According to DD-PBE0 on HSE06 geometries, a Mg-for-Al substitution (Mg_Al) in α-Al2O3 (charge 0, spin 1/2, about C1 symmetry, nucleus: Al with 6 O at 1.83 to 1.98 Å, 1.87 Å from the atom with the most spin) (remark: the isotropic part lacks core polarization) has an isotropic ²⁷Al hyperfine coupling a of -25.2 MHz and an axial ²⁷Al hyperfine coupling b (A∥ = a + 2b) of 1.06 MHz.